Simulation summary

| Crystal | System | Theory | Remark | Result |
|---|---|---|---|---|
| hydroxylated monoclinic HfO2(-111), with 2.3 terminal OH and 2.3 bridging OH per nm² | C atom (in C6H14O3V; bonded to H, O and 2 C; one of 2 alike) of the adsorbed product of the step O-H* + VO(OiPr)3 → O-VO(OiPr)2* + iPrOH, coverage 0.76 per nm² | HSE06 ΔSCF on r²SCAN+rVV10 geometries | not checked against measurements; the product may have lower forms | core-level C 1s binding-energy shift (relative to C bonded to H, O and 2 C in gaseous VO(OiPr)3) -0.73 eV |
| SiO2 (amorphous, 4.1 surface OH per nm²) | C atom (in C6H16NSi; bonded to 3 H and C; one of 2 alike) of the adsorbed product of the step O-H* + SiMe3(NEt2) → O-SiMe2(NEt2)* + CH4, coverage 0.69 per nm² | r²SCAN ΔSCF on r²SCAN+rVV10 geometries | not checked against measurements; one small patch, and a learned potential made the glass; the surface is metastable, as it has a lower form; the product may have lower forms | core-level C 1s binding-energy shift (relative to C bonded to 3 H and C in gaseous SiMe3(NEt2)) -0.18 eV |